LDA predicts that Zr$_{2}$O (Pnnm, No. 58) (remark: doubtful: it includes the strain energy of another functional's geometry) has an E$_{f}$ of -2.11 eV atom⁻¹. HSE06 gives Ba2N2At (C2/c) (remark: doubtful: it includes the strain energy of another functional's geometry) an E$_{f}$ of -1.04 eV atom⁻¹. MACE-MPA-0 (machine-learned potential) predicts that strontium selenate (SrSeO$_{4}$) (Cmcm, No. 63) has an E$_{f}$ of -1.86 eV atom⁻¹. As measured, SrSeO4 (P21/c) has a formation enthalpy of -1143 kJ/mol, or -1.974 eV/atom (298 K). r2SCAN gives Mo$_{3}$WCr$_{9}$ (R3m, No. 160) an E$_{f}$ of 0.31 eV atom⁻¹. PBEsol gives Hf$_{4}$InC$_{2}$As (P-6m2, No. 187) an E$_{f}$ of -0.90 eV atom⁻¹. HSE06 predicts that Rb2PdH4 (P42/mnm) has an E$_{f}$ of -0.35 eV atom⁻¹. PET-OMat-S (machine-learned potential) gives tricobalt boride (Co$_{3}$B) (Pnma, No. 62) an E$_{f}$ of -0.18 eV atom⁻¹. SevenNet-0 (machine-learned potential) gives SrLiAgO$_{2}$ (P-4m2, No. 115) an E$_{f}$ of -1.58 eV atom⁻¹. LDA predicts that Ba$_{2}$WO$_{3}$F$_{4}$ (Cc, No. 9) (remark: doubtful: it includes the strain energy of another functional's geometry) has an E$_{f}$ of -3.70 eV atom⁻¹. PET-MAD-S 1.6 (machine-learned potential) predicts that Ba3Sr (C2/m) has an E$_{f}$ of 0.02 eV atom⁻¹. PET-OMat-S (machine-learned potential) gives MnNiSe$_{4}$ (C2/m, No. 12) (remark: doubtful: it includes the strain energy of another functional's geometry) an E$_{f}$ of -0.35 eV atom⁻¹. LDA+SOC predicts that IrZn$_{2}$Ge (P6$_{3}$/mmc, No. 194) has an E$_{f}$ of -0.23 eV atom⁻¹. PET-MAD-S 1.6 (machine-learned potential) gives In$_{3}$Ga$_{2}$Te$_{5}$ (C2/m, No. 12) an E$_{f}$ of -0.33 eV atom⁻¹. HSE06 gives SrSbO$_{3}$ (R3, No. 146) an E$_{f}$ of -2.03 eV atom⁻¹. HSE06 gives Nb$_{4}$Co$_{3}$ (P6/mmm, No. 191) an E$_{f}$ of 0.17 eV atom⁻¹. r2SCAN gives Ta$_{3}$W$_{2}$Mo$_{3}$ (Immm, No. 71) an E$_{f}$ of -0.18 eV atom⁻¹.